{"compound": "Ni3InSnS2", "space_group": "R-3m", "system": "substitutional Ge impurity at the In site (Ge_In), 1 in 4", "method": "PBEsol+DMFT", "largest lasting moment of a d shell in the paramagnet [μB]": 0.080, "largest instantaneous moment of a d shell [μB]": 0.990}
{"compound": "CrHfCN", "space_group": "P4/mmm", "system": "substitutional F impurity at the C site (F_C), 1 in 8", "method": "PBEsol+DMFT", "largest lasting moment of a d shell in the paramagnet [μB]": 2.997, "largest instantaneous moment of a d shell [μB]": 3.316}
{"compound": "La3MnGaSe7", "space_group": "P63", "method": "PBEsol+DMFT", "remark": "not the ground state", "largest lasting moment of a d shell in the paramagnet [μB]": 4.726, "largest instantaneous moment of a d shell [μB]": 4.755}
{"compound": "Mo12Sn3Pb", "space_group": "Fm-3", "method": "PBEsol+DMFT", "largest lasting moment of a d shell in the paramagnet [μB]": 0.074, "largest instantaneous moment of a d shell [μB]": 1.772, "mass enhancement of the quasiparticles": 1.124}
{"compound": "Ni4Cu", "space_group": "C2/m", "method": "PBEsol+DMFT", "largest lasting moment of a d shell in the paramagnet [μB]": 0.315, "largest instantaneous moment of a d shell [μB]": 1.032, "mass enhancement of the quasiparticles": 2.266}
{"compound": "HfCr2Al5", "space_group": "C2/m", "system": "substitutional Nb impurity at the Hf site (Nb_Hf), 1 in 4", "method": "PBEsol+DMFT", "largest lasting moment of a d shell in the paramagnet [μB]": 3.042, "largest instantaneous moment of a d shell [μB]": 3.404}
{"compound": "LiNbO3-type MgTiO3", "space_group": "R3c", "system": "Br substituting for O, 1 in 24", "method": "PBEsol+DMFT", "largest lasting moment of a d shell in the paramagnet [μB]": 0.909, "largest instantaneous moment of a d shell [μB]": 1.403}
{"compound": "ZrRuAl", "space_group": "Cmcm", "system": "neutral Ru vacancy, 36-atom cell", "method": "PBEsol+DMFT", "largest lasting moment of a d shell in the paramagnet [μB]": 0.068, "largest instantaneous moment of a d shell [μB]": 1.472}